| Crystal | Symmetry | Case | Theory | Remark | Result | measured |
|---|---|---|---|---|---|---|
| Mg2 O3 Zn1 | P2/m, #10 | Al incorporated on the Zn sublattice (AlZn), 1-in-8 replacement | r2SCAN+rVV10 | doubtful: it includes the strain energy of another functional's geometry | substitution energy -1.09 eV | - |
| (100) Mn1 Na1 P1 surface | P4/nmm, #129 | 9.3 Å thick | DFT (PBEsol) | - | work function Φ 3.24 eV | - |
| Al2 Ga1 In1 O6 | Cm, #8 | - | PBE0@PBE | - | calculated band gap E_g 4.56 eV | - |
| iron(II) chloride (FeCl2) | P42/mnm, #136 | (100) surface plane, 8.9 Å thick | DFT (PBE) | not the ground state; doubtful | mean density of states in a window of roughly ±0.2 eV centred on E_F 0.917 states/eV per atom | - |
| Hf1 S1 Se1 | - | neutral Se vacancy defect (VSe) in a sheet, 36 atoms/cell | DFT-LDA | - | largest local spin magnetic moment μ_spin 0.000 μ_B | - |
| La3 S2 Te1 | I4/mmm, #139 | - | r2SCAN meta-GGA | - | formation energy -2.16 eV per atom | - |
| niobium disilicide (NbSi2) | - | (0001) film, thickness of about 9 Å, with substitution of the outermost Nb by Ta | DFT (PBEsol) | - | work function Φ 4.22 eV | - |
| (001) C11b tungsten disilicide surface | - | 7.8 Å thick | DFT (PBEsol) | - | work function Φ 4.54 eV | WSi2 (I4/mmm): work function = 4.62 eV |
| Co2 Fe1 Pt1 | Pmmm, #47 | - | r2SCAN meta-GGA | - | net magnetization 1.75 Bohr magnetons per atom | - |
| Nb1 S4 Se2 Sn2 | Cm, #8 | sheet, 1L | DFT-LDA | doubtful | work function Φ 5.76 eV | - |
| C1 Ge1 Si2 | P-4m2, #115 | - | DFT-LDA | - | cell volume per atom 14.5 Å3/atom | - |
| B4 N1 P3 | - | sheet | DFT (PBE) | doubtful: the cell and its end members may not have kept one structure | mixing enthalpy ΔH_mix with respect to BN and BP in the same 2D structure 259.7 meV/atom | - |